First-principles data

Formula  Symmetry  Case  Theory  Calculated band gap Eg [eV]
ZrW2MoSe3S5  Pm  +1% uniaxial strain along [100]  HSE06+D3(BJ)  0.00
Cd5HgSe4Te2  P3m1  -  HSE06  0.58
Ba3NiO4  R-3c  -  PBEsol  0.56
NiIn4Ag  P4/mmm  +1.5% biaxial strain in the (001) plane, other dimensions held  LDA  0.00